Crystal, System, Theory, Remark, Result
adsorbate-free Mo(110), "band of the antisymmetric Si-C stretch of CH3 bonded to Mo and Si (one mode per cell) at the reacting site before the step Cl* + SiMe3* → SiMe3Cl (earlier: SiMe3Cl dissociates at its bond to Cl), slab model with a cell area of 1.1 nm²", GGA-PBEsol, not checked against measurements, IR intensity per cell with the field normal to the surface 0.0 km/mol
amorphous In-Ga-Zn-O (In:Ga:Zn = 3:1:1), "O atom (bonded to 3 In and 1 Ga; 2.87 Å from the defect) at an O vacancy (charge 0; the missing O was bonded to 4 In; nearest metals In at 1.8 Å, In at 2.1 Å, In at 2.4 Å, In at 2.6 Å and In at 3.8 Å)", r²SCAN, such values missed their lab check; a learned potential made the glass, ¹⁷O NMR quadrupolar coupling parameter C_Q -2.82 MHz; quadrupole asymmetry parameter η 0.16
aluminium nitride (AlN), "Ge-Zr pair (GeAl–ZrAl), charge -1, spin 1/2, about Cs symmetry, nucleus: Al with 4 N at 1.88 to 1.90 Å, 5.3 Å from the atom with the most spin, mean of 2 alike", HSE06, the isotropic part lacks core polarization, principal ²⁷Al hyperfine coupling of smallest magnitude 7.88 MHz; principal ²⁷Al hyperfine coupling of second-largest magnitude 7.92 MHz; largest-magnitude principal value of the ²⁷Al hyperfine tensor 9.67 MHz
"SiO2 on strained Si0.75Ge0.25(110), lattice-matched in-plane to Si", "Si dangling bond (backed by three Si, a centre of the Pb family) with added OH near the interface, at a depth of 1.0 Å in the Si0.75Ge0.25 from interface 1", HISS, "one site in one model; the site was built around H, so may be tight; a lower structure may be missing; its depth differs with its charge; not checked against measurements", "dissociation energy into the defect plus a free OH radical (positive if bound), charge 0 conserved 4.64 eV; Eb (positive = bound) vs. free OH radical, EF = E_VBM of Si0.75Ge0.25 4.64 eV; Eb (>0 bound, free OH radical reference) at midgap EF of Si0.75Ge0.25 4.64 eV; binding energy (bound if positive) w.r.t. the free OH radical, n-type limit with EF at the CBM of Si0.75Ge0.25 4.45 eV"
Si4O5N2/Si(001) stack, Si atom (bonded to 3 O at 1.62 to 1.68 Å and 1 N at 1.75 Å; 4.4 Å from the defect's centre; 2.8 Å into the amorphous Si4O5N2 from the other interface) at interstitial H (charge +1; 4.9 Å into the amorphous Si4O5N2 from the interface) in a stack, PBEsol ΔSCF on HSE06 geometries, atoms' shifts narrowly missed their lab check; one small model of the interface; the frozen core made Si's shifts 12% too large in test molecules, Si 2p CLS vs. the same atom with the defect absent 0.39 eV; initial-state component of the Si 2p CLS vs. the same atom in the defect-free cell 0.39 eV; final-state contribution to the Si 2p core-level shift relative to the same atom without the defect 0.00 eV
amorphous In-Ga oxide (In:Ga = 1:2), "Ga atom (bonded to 4 O; 3.94 Å from the defect) at interstitial H (charge +1; as a hydroxyl; nearest metals Ga at 2.2 Å, Ga at 2.4 Å, Ga at 2.7 Å, Ga at 2.7 Å and Ga at 2.8 Å)", r²SCAN, such values missed their lab check; a learned potential made the glass; includes a lasting rearrangement of the glass, C_Q(⁷¹Ga) 21.4 MHz; quadrupole asymmetry parameter η 0.43
gaseous GeMe3(iPr), name: isopropyltrimethylgermane, binary-encounter-Bethe (BEB) theory on G0W0 levels//ωB97X-D3(BJ), not checked against measurements, total ionization cross section at an incident electron energy of 70 eV 22.7 Å²; total ionization cross section at an incident electron energy of 100 eV 21.7 Å²; total ionization cross section at an incident electron energy of 200 eV 16.8 Å²; total ionization cross section at an incident electron energy of 500 eV 9.61 Å²; total ionization cross section at an incident electron energy of 1000 eV 5.77 Å²
baddeleyite-type hafnium(IV) oxide, "Ba-S pair (BaHf–SO), ground-state configuration in each charge state", DD-r2SCAN, not checked against measurements, "relaxation volume in charge state -2 with the Fermi level at the valence band maximum 22.7 Å^3; charge-state -2 relaxation volume, Fermi level pinned to the conduction band edge 20.2 Å^3; dΔE_f/dε for (001) in-plane biaxial strain (positive in tension), q = -2, εF = 0 at the VBM -689 meV/%; first derivative of the defect formation energy with respect to tensile strain, [100] uniaxial stress, q = -2, Fermi level pinned at the top of the valence band -198 meV/%"
amorphous Ga2O3, "O atom (bonded to 3 Ga; 2.92 Å from the defect) at interstitial H (charge +1; as a hydroxyl; nearest metals Ga at 2.4 Å, Ga at 2.4 Å, Ga at 2.6 Å, Ga at 2.7 Å and Ga at 3.4 Å)", r²SCAN, "not checked against measurements; a learned potential made the glass; without the cell's charged background, about 0.2 eV higher per unit of positive charge; with the core hole its sign may differ", initial-state O 1s core-level shift (CLS) from the mean O binding energy in the defect-free film 0.51 eV; initial-state ΔBE(O 1s) vs. the same atom without the defect 0.02 eV
amorphous gallium-zinc oxide (2:1 Ga:Zn), "O atom (of a hydroxyl; neighbours Ga at 1.91 Å (which has 3 O), Zn at 1.98 Å (4 O); H at 0.966 Å; 0.97 Å from the defect) at interstitial H (charge -1; as a hydroxyl; nearest metals Zn at 2.3 Å, Ga at 2.5 Å, Ga at 3.1 Å, Zn at 3.4 Å and Ga at 3.4 Å)", HSE06 on r2SCAN geometries, "such values missed their lab check; a learned potential made the glass; metals trap two of the electrons; the sign means little, as η is near 1", ¹⁷O NMR quadrupolar coupling parameter C_Q 6.80 MHz; quadrupole asymmetry parameter η 0.98
gas-phase insertion Ni(tmeda)Cl2 + SiF2 → Ni(SiClF2)(tmeda)Cl, tmeda: tetramethylethylenediamine, ωB97M-V//ωB97X-D3(BJ), this method missed its lab check on activation energies; spin-contaminated, "enthalpy of activation at 298 K (singlet pathway, from separated reactants) 31.1 kJ mol⁻¹"
AlGaTe3 quintuple layer of α-In2Se3 type (Te-Ga-Te-Al-Te from the top), "the polar form is the one with its fourfold metal below, in a form with sixfold metals and the middle anion off-centre, on its own relaxed lattice", r2SCAN+rVV10, "not checked against measurements; the gap closes away from the polar form, so it's sensitive to the k-mesh; the polar form is unstable", E − E_polar -25.15 meV per 5-atom cell
CH3NH2* → CH2NH2* + H* on the Mo/Si-terminated (110) surface of tetragonal MoSi2, -, harmonic transition-state theory on rev-vdW-DF2, this method missed its lab check on barriers, "log10 of the rate constant of the forward reaction in s⁻¹ at 200 °C -1.8; log10 of the rate constant of the forward reaction in s⁻¹ at 300 °C 0.6; log10 of the rate constant of the forward reaction in s⁻¹ at 400 °C 2.3; log10 of the site-normalized backward rate constant in s⁻¹ at unit coverages, 300 °C 4.0; log10 of the reaction probability per gas-surface collision at 300 °C -4.7"
"single Ir adatom at a B-type step on Ir(111) with 50% In in the edge row, at every other site", -, RPBE, "the same calculation in r2SCAN+rVV10 missed its lab check on barriers; the adatom is metastable, as it's lower once it enters or rearranges the surface; it may sink or react before it hops; the added element's arrangement is assumed", "step-edge (Ehrlich–Schwoebel) barrier for interlayer exchange, descent saddle minus terrace saddle -0.134 eV"
amorphous indium-zinc oxide (2:1 In:Zn), "O atom (bonded to 1 In and 2 Zn; to 2 In and 2 Zn without the defect; 2.26 Å from the defect) at interstitial H (charge -1; as a hydroxyl; nearest metals Zn at 2.3 Å, In at 2.5 Å, In at 2.7 Å, In at 2.8 Å and In at 2.9 Å)", HSE06 on r2SCAN geometries, "such values missed their lab check; a learned potential made the glass; it may ionize in a larger cell; metals trap two of the electrons, and in HSE06 such forms are almost never as stable as charge +1", ¹⁷O NMR quadrupolar coupling parameter C_Q 4.57 MHz
the gas-phase protolysis RhCl(CO)2 + HBr → RhBr(CO)2 + HCl, -, collision-limit rate theory on r2SCAN-D4//ωB97X-D3(BJ), "the same calculation in ωB97M-V missed its lab check on rates; no saddle was found, and the real rate may be far lower", "log10 k∞ at 100 °C (upper limit, k∞ in cm³ molecule⁻¹ s⁻¹) -9.5; log10 k∞ at 200 °C (upper limit, k∞ in cm³ molecule⁻¹ s⁻¹) -9.5; log10 k∞ at 300 °C (upper limit, k∞ in cm³ molecule⁻¹ s⁻¹) -9.5; log10 k∞ at 400 °C (upper limit, k∞ in cm³ molecule⁻¹ s⁻¹) -9.4"